Crystal & Space group & Case & Functional & Remark & Result \\
\hline
unsupported 8-cation-layer Hf0.5Zr0.5O2 (-101) slab cleaved from the monoclinic P21/c phase & - & Hf and Zr in alternate planes, with 3 H2O taken up on each face per 35 Å² cell & r²SCAN+rVV10 & this method missed its lab check & surface energy per unit area (mean of both faces, relative to the crystal and free H2O at 0 K) -0.27 J/m²; binding energy per adsorbed H2O relative to the pristine film (negative for favorable binding) -1.455 eV \\
ScSi (110) surface & #63 & outer planes as cut: Si/Si/Sc/Sc at depths of 0.0/0.6/1.6/2.7 Å, axes: 4.0 × 9.9 × 3.7 Å & r²SCAN+rVV10//rev-vdW-DF2 & not checked against measurements & surface energy per unit area (at mid-range chemical potentials) 2.10 J/m² \\
free-standing (01-11) film of 6 cation layers cut from hexagonal (P-3m1) La2O3 & - & indexed on a 3.9 × 3.9 × 6.1 Å cell, 2×1 cell, with 1 H2O taken up on each face per 55 Å² cell & PBEsol on r²SCAN+rVV10 geometries & the same calculation in r2SCAN+rVV10 missed its lab check & surface energy per unit area (mean of both faces, relative to the crystal and free H2O at 0 K) 0.26 J/m²; binding energy per adsorbed H2O relative to the pristine film (negative for favorable binding) -1.575 eV \\
free-standing HfO2 slab (parent phase: polar orthorhombic Pca21, orientation: (111), cation layers: 5) & - & polar axis c, at +1.5% biaxial strain, with 1 × (OH⁻ added on the positive face and H⁺ added on the negative face) per 46 Å² cell & r²SCAN on r²SCAN+rVV10 geometries & not checked against measurements & surface energy per unit area (mean of both faces, relative to the equally strained crystal and free H2O at 0 K) 1.15 J/m²; energy relative to the bulk monoclinic (P21/c) phase without strain and free H2O at 0 K 406.2 meV per cation; ΔE_bulk of the parent crystal at the same strain vs. the strain-free m-phase (P21/c) 73.8 meV per cation; H2O adsorption energy per pair of charges placed on the faces, relative to the clean slab (negative if exothermic) -2.239 eV \\